Simulation summary

Q: What does a collision-limit estimate on CCSD(T)//PBE0-D3(BJ) give for the gas-phase reaction NbF4(NEt2) → NbF4 + NEt2 (remark: not checked against measurements)?
A: The log10 of an upper bound on the high-pressure rate constant in s⁻¹ (200 °C) is -14.7, the log10 of an upper bound on the high-pressure rate constant in s⁻¹ (300 °C) is -8.6 and the log10 of an upper bound on the high-pressure rate constant in s⁻¹ (400 °C) is -4.4.

Q: What does a collision-limit estimate on PBE0-D3(BJ) give for the gas-phase reaction Si(SiH3)Cl3 → SiCl3 + SiH3 (remark: not checked against measurements)?
A: The log10 of an upper bound on the high-pressure rate constant in s⁻¹ (200 °C) is -16.0, the log10 of an upper bound on the high-pressure rate constant in s⁻¹ (300 °C) is -10.0 and the log10 of an upper bound on the high-pressure rate constant in s⁻¹ (400 °C) is -5.8.

Q: What does a collision-limit estimate on CCSD(T)//PBE0-D3(BJ) give for the gas-phase reaction AlCl2(NH2) → AlCl(NH2) + Cl (remark: not checked against measurements)?
A: The log10 of an upper bound on the high-pressure rate constant in s⁻¹ (200 °C) is -37.2, the log10 of an upper bound on the high-pressure rate constant in s⁻¹ (300 °C) is -27.7 and the log10 of an upper bound on the high-pressure rate constant in s⁻¹ (400 °C) is -21.1.

Q: What does a collision-limit estimate on PBE0-D3(BJ) give for the gas-phase reaction SnCl3(NEtMe) → SnCl2(NEtMe) + Cl (remark: not checked against measurements)?
A: The log10 of an upper bound on the high-pressure rate constant in s⁻¹ (200 °C) is -17.3, the log10 of an upper bound on the high-pressure rate constant in s⁻¹ (300 °C) is -11.2 and the log10 of an upper bound on the high-pressure rate constant in s⁻¹ (400 °C) is -6.9.

Q: What does a collision-limit estimate on CCSD(T)//PBE0-D3(BJ) give for the gas-phase reaction SnCl2(NMe2)2 → SnCl(NMe2)2 + Cl (remark: not checked against measurements; the program warned about an electronic state)?
A: The log10 of an upper bound on the high-pressure rate constant in s⁻¹ (200 °C) is -25.1, the log10 of an upper bound on the high-pressure rate constant in s⁻¹ (300 °C) is -17.6 and the log10 of an upper bound on the high-pressure rate constant in s⁻¹ (400 °C) is -12.4.

Task: estimate the a collision-limit estimate on PBE0-D3(BJ) result for the gas-phase reaction GaBr3(NHMe2) → GaBr3 + HNMe2 (remark: not checked against measurements).
Answer: log10 of an upper bound on the high-pressure rate constant in s⁻¹ (200 °C) 2.5, log10 of an upper bound on the high-pressure rate constant in s⁻¹ (300 °C) 5.3 and log10 of an upper bound on the high-pressure rate constant in s⁻¹ (400 °C) 7.3

Task: estimate the a collision-limit estimate on r2SCAN-D4//PBE0-D3(BJ) result for the gas-phase reaction BiCl2(SMe) → BiCl2 + SMe (remark: not checked against measurements).
Answer: log10 of an upper bound on the high-pressure rate constant in s⁻¹ (200 °C) -4.9, log10 of an upper bound on the high-pressure rate constant in s⁻¹ (300 °C) -0.8 and log10 of an upper bound on the high-pressure rate constant in s⁻¹ (400 °C) 2.1

Q: What does a collision-limit estimate on ωB97M(2)//PBE0-D3(BJ) give for the gas-phase reaction ZrCl3(O2CH) → ZrCl3 + O2CH (remark: not checked against measurements)?
A: The log10 of an upper bound on the high-pressure rate constant in s⁻¹ (200 °C) is -37.6, the log10 of an upper bound on the high-pressure rate constant in s⁻¹ (300 °C) is -27.8 and the log10 of an upper bound on the high-pressure rate constant in s⁻¹ (400 °C) is -20.9.

Q: What does a collision-limit estimate on ωB97M-V//PBE0-D3(BJ) give for the gas-phase reaction [Ga(NHtBu)3]2 → 2 Ga(NHtBu)3 (remark: not checked against measurements)?
A: The log10 of an upper bound on the high-pressure rate constant in s⁻¹ (200 °C) is 3.3, the log10 of an upper bound on the high-pressure rate constant in s⁻¹ (300 °C) is 6.6 and the log10 of an upper bound on the high-pressure rate constant in s⁻¹ (400 °C) is 9.0.

Q: What does a collision-limit estimate on ωB97M-V//PBE0-D3(BJ) give for the gas-phase reaction Mn(MeCp)(CO)3 → Mn(CO)3 + MeCp (remark: not checked against measurements; unsure, as CCSD(T) disagrees; a ground state's spin is unsure)?
A: The log10 of an upper bound on the high-pressure rate constant in s⁻¹ (200 °C) is -27.3, the log10 of an upper bound on the high-pressure rate constant in s⁻¹ (300 °C) is -18.6 and the log10 of an upper bound on the high-pressure rate constant in s⁻¹ (400 °C) is -12.5.

Task: estimate the a collision-limit estimate on ωB97M(2)//PBE0-D3(BJ) result for the gas-phase reaction Te(NHtBu)2 → Te(NHtBu) + NHtBu (remark: not checked against measurements).
Answer: log10 of an upper bound on the high-pressure rate constant in s⁻¹ (200 °C) -2.7, log10 of an upper bound on the high-pressure rate constant in s⁻¹ (300 °C) 1.5 and log10 of an upper bound on the high-pressure rate constant in s⁻¹ (400 °C) 4.4

Q: What does a collision-limit estimate on ωB97M-V//PBE0-D3(BJ) give for the gas-phase reaction [AlF3]2 → 2 AlF3 (remark: not checked against measurements)?
A: The log10 of an upper bound on the high-pressure rate constant in s⁻¹ (200 °C) is -4.0, the log10 of an upper bound on the high-pressure rate constant in s⁻¹ (300 °C) is -0.2 and the log10 of an upper bound on the high-pressure rate constant in s⁻¹ (400 °C) is 2.5.

Q: What does a collision-limit estimate on CCSD(T)//PBE0-D3(BJ) give for the gas-phase reaction SeCl(NH2) → SeCl + NH2 (remark: not checked against measurements)?
A: The log10 of an upper bound on the high-pressure rate constant in s⁻¹ (200 °C) is -10.4, the log10 of an upper bound on the high-pressure rate constant in s⁻¹ (300 °C) is -5.6 and the log10 of an upper bound on the high-pressure rate constant in s⁻¹ (400 °C) is -2.2.

Task: estimate the a collision-limit estimate on r2SCAN-D4//PBE0-D3(BJ) result for the gas-phase reaction Mo(OH)4 → Mo(OH)3 + OH (remark: not checked against measurements).
Answer: log10 of an upper bound on the high-pressure rate constant in s⁻¹ (200 °C) -22.0, log10 of an upper bound on the high-pressure rate constant in s⁻¹ (300 °C) -15.1 and log10 of an upper bound on the high-pressure rate constant in s⁻¹ (400 °C) -10.2

Task: estimate the a collision-limit estimate on r2SCAN-D4//PBE0-D3(BJ) result for the gas-phase reaction TaF4(OtBu) → TaF3(OtBu) + F (remark: not checked against measurements).
Answer: log10 of an upper bound on the high-pressure rate constant in s⁻¹ (200 °C) -47.1, log10 of an upper bound on the high-pressure rate constant in s⁻¹ (300 °C) -35.7 and log10 of an upper bound on the high-pressure rate constant in s⁻¹ (400 °C) -27.7

Q: What does a collision-limit estimate on r2SCAN-D4//PBE0-D3(BJ) give for the gas-phase reaction CoEt(CO)4 → Co(CO)4 + Et (remark: not checked against measurements)?
A: The log10 of an upper bound on the high-pressure rate constant in s⁻¹ (200 °C) is 3.3, the log10 of an upper bound on the high-pressure rate constant in s⁻¹ (300 °C) is 6.3 and the log10 of an upper bound on the high-pressure rate constant in s⁻¹ (400 °C) is 8.3.